First-principles data

compound & space group & system & theory & remark & result \\
\hline
Al at the Σ3 (111)[1-10] symmetric tilt grain boundary (coherent twin) in fcc Rh & - & substituting for Rh, 3.2 solute atoms per nm² & LAK + Landauer transport & the same calculation in r2SCAN missed its lab check on pure metals' clean boundaries; may not be converged & Δγ_GB (specific resistance change from the clean GB) 0.231 fΩ m²; RA 0.298 fΩ m²; average probability of electron reflection 40.0 %; area-normalized Landauer conductance 1.342 ×10¹⁵ S/m² \\
substitutional Al at a Si dangling-bond site back-bonded to three N atoms near the SiO2/Si3N4 interface & - & 2.0 Å into the a-Si3N4 from interface 1 & r2SCAN meta-GGA & one site in one model; shallow levels aren't counted & stable charge state q at E_F = E_V (amorphous Si3N4) 0.00 e; charge state of lowest formation energy at the conduction band minimum of amorphous Si3N4 -3 e \\
monoclinic Ga2O3 & - & Li substituting for Ga, lowest formation energy configuration for each q & HSE06 hybrid DFT & the supercell may bias an open shell's anisotropy; not checked against measurements & slope of the defect formation energy versus biaxial strain in the (001) plane (tensile positive) for charge state 0 -70 meV/%; strain coefficient of the formation energy for uniaxial stress along [100], tension positive, charge state q = 0 -41 meV/% \\
H3O⁺-assisted cleavage of the Ge–O bond by HF in water for the Ge(OH)2F-OGe(OH)3 cluster model of GeO2 & - & 3 more waters included explicitly, 1 mol dm⁻³ etchant with its components already associated, proceeds associatively & ωB97M-V/SMD//B3LYP-D4 & this method missed its lab check & electronic complexation energy (reactant complex minus separated reactants) -67.3 kJ mol⁻¹; electronic energy of the first saddle point (Ge–F bond formation) measured from the separated reactants -49.4 kJ mol⁻¹; first-intermediate (adduct) electronic energy relative to the free reactants -84.6 kJ mol⁻¹; electronic energy of TS2 (H transfer) relative to the separated reactants -70.9 kJ mol⁻¹; electronic energy ΔE of intermediate 2 (adduct) referenced to the free reactants -79.3 kJ mol⁻¹; relative electronic energy of the product complex (separated reactants set to zero) -89.4 kJ mol⁻¹ \\
oxygen vacancy complexed with nitrogen in the vicinity of the interface of amorphous Al2O3 with bixbyite-type In2O3(001) & - & in bixbyite In2O3, 7.3 Å from interface 1 & r2SCAN meta-GGA & one site in one model; not checked against measurements & nitrogen binding energy (positive when bound, relative to the free atom) for a charge-conserving reaction at q = +2 1.63 eV; nitrogen binding energy (positive when bound, relative to the free atom) for a charge-conserving reaction at q = +1 2.59 eV; nitrogen binding energy (positive when bound, relative to the free atom) for a charge-conserving reaction at q = 0 4.01 eV; N removal energy referenced to the free atom at E_F = (E_c + E_v)/2 of bixbyite In2O3 (positive if bound) 1.84 eV; energy released on binding a free N atom with the Fermi level at the bottom of the conduction band of bixbyite In2O3 3.88 eV \\
wurtzite AlN & P63mc & As on N's site, charge +3, spin 1/2, about C1 symmetry, nucleus: Al with 3 N at 1.83 to 1.87 Å and 1 As at 2.28 Å, 2.28 Å from the atom with the most spin & HSE06 hybrid DFT & - & e²qQ/h of ²⁷Al 11.9 MHz; η 0.21; ∫(ρ↑ − ρ↓) dV over the atom's Voronoi cell 0.002 electrons; spin-up minus spin-down s occupation in the atom's PAW sphere -0.002 electrons; site-projected net spin of p character (PAW sphere) -0.003 electrons; d-projected spin magnetization within the atom's PAW sphere 0.001 electrons \\
amorphous InGaZnO4 quenched at 3 K/ps & - & O atom (bonded to 3 In and 1 Ga; 2.82 Å from the defect) at an O vacancy (charge 0; the missing O was bonded to 3 In and 1 Zn; nearest metals Zn at 1.7 Å, In at 1.8 Å, In at 2.6 Å, In at 3.1 Å and In at 3.3 Å) & LAK on r²SCAN geometries & such values missed their lab check; a learned potential made the glass & electric quadrupole coupling constant C_Q of the O-17 nucleus -3.51 MHz \\
cubic NiSi2 & Fm-3m & Mg substituting for Ni & r2SCAN meta-GGA & not checked against measurements & defect relaxation volume 18.0 Å^3; strain derivative of the formation energy under tensile biaxial strain in the (001) plane -111 meV/%; strain derivative of the defect formation energy under uniaxial tension along [100] -33 meV/% \\
L12 Al3Lu & Pm-3m & monocrystalline, zero surface specularity, mean over crystallographic orientations & r²SCAN + a Boltzmann size-effect model & not checked against measurements; its bulk resistivity comes from a calculation that missed its lab check & thin-film resistivity at 295 K and 5 nm thickness 18.5 μΩ cm; thin-film resistivity at 295 K and 10 nm thickness 13.0 μΩ cm; thin-film resistivity at 295 K and 20 nm thickness 9.94 μΩ cm; thin-film resistivity at 295 K and 50 nm thickness 7.97 μΩ cm \\
H-terminated Ge(100)-(2×1) (one H per dimer atom) & - & surface Ge atom (bonded to 3 Ge, and to N of the adsorbate; level with the adsorbate-free surface's top heavy atom) beside the adsorbed product of the step Ge-H* + SiMe3(NMe2) → Ge-NMe2* + SiHMe3, adsorbate coverage of 0.78 per nm² & r²SCAN+rVV10 & the product may have lower forms & Ge-Ge bond length (min) 2.45 angstrom; length of the longest germanium–germanium bond 2.50 angstrom; bond length between surface Ge and adsorbate N 1.86 angstrom \\
amorphous oxide of In and Ga in the atomic ratio 3:1 & - & In atom (bonded to 5 O; to 6 O without the defect; 3.42 Å from the defect) at an O vacancy holding one H (charge +1; as H on metal; the missing O was bonded to 4 In; nearest metals In at 2.1 Å, In at 2.2 Å, In at 2.3 Å, In at 3.0 Å and Ga at 3.3 Å) & r2SCAN meta-GGA & not checked against measurements; a learned potential made the glass; without the cell's charged background, about 0.2 eV higher per unit of positive charge; with the core hole its sign may differ & In 1s XPS binding energy shift (initial-state approximation) referenced to the mean of all In sites in the defect-free film 0.27 eV; In 1s binding energy shift in the initial-state approximation, relative to the same atom without the defect 0.15 eV \\
one V atom on free-standing monolayer 1H-WS2 with one W vacancy & - & - & RPBE on r²SCAN+rVV10 geometries & not checked against measurements; a trap on the path costs more to leave; leaving the opening costs more; this method shows no barrier at that structure & trans-sheet penetration energy barrier measured from the as-landed position -0.02 eV \\
wurtzite GaN & - & migration of the Pd interstitial, path: the lowest for long-range travel within one plane, charge 0 & r2SCAN meta-GGA & not checked against measurements & migration energy barrier 0.69 eV; ΔV_m (> 0 if the migration barrier rises under compression) -0.3 Å^3; dE_m/dε for in-plane biaxial strain, (001) plane (ε > 0 in tension) 75 meV/%; minimum strain derivative of the migration barrier over orientations, uniaxial stress along [100] (tensile strain positive) 6 meV/%; (∂E_m/∂ε)_max over orientations, uniaxial stress along [100], tension positive 48 meV/% \\
bare Mo(110) substrate & - & ordered monolayer of the carboxylic acid C12H24O3 (R-COOH → RCOO* + ½ H2, R = 11-hydroxyundecyl), 4.09 molecules/nm², 2 per cell & rev-vdW-DF2 & not checked against measurements; a carboxylate has bent over, and binds through its carbon too & per-molecule reaction energy ΔE_r (from the uncoated surface and gaseous reactant, ΔE_r < 0 favorable) -3.24 eV; areal reaction energy ΔE/A (uncoated surface and gas as reference, ΔE < 0 favorable) -13.3 eV/nm² \\
interface model of monoclinic HfO2(001) on a-SiO2 & - & O atom (bonded to 1 Si at 1.67 Å and 1 Hf at 1.92 Å with an angle of 137°; bonded to the added Hf; 2.4 Å into the amorphous SiO2 from the interface) at interstitial Hf (charge -2; 1.1 Å into the amorphous SiO2 from the interface) in a stack & HSE06 ΔSCF & atoms' shifts narrowly missed their lab check; one small model of the interface; includes a wider rearrangement of the stack; atoms move off their sites & O 1s core-level shift (CLS) referenced to the same atom in the defect-free cell -3.25 eV \\
gaseous PtS⁺ & - & quartet, cation of: platinum monosulfide & r²SCAN-D4//ωB97X-D3(BJ) & the doublet is spin-contaminated, so the true gap may differ much & relative electronic energy of the doublet state (quartet = 0) 0.07 eV \\